{"compound": "ScGaPAs", "space_group": "R3m, No. 160", "system": "keeping the InGaPAs lattice", "method": "r2SCAN+rVV10", "calculated minimum direct band gap [eV]": 1.540}
{"compound": "rhombohedral cadmium metastannate", "method": "AM05", "calculated energy gap [eV]": 0.85, "experiment": "band gap = 3.07 eV (ilmenite)"}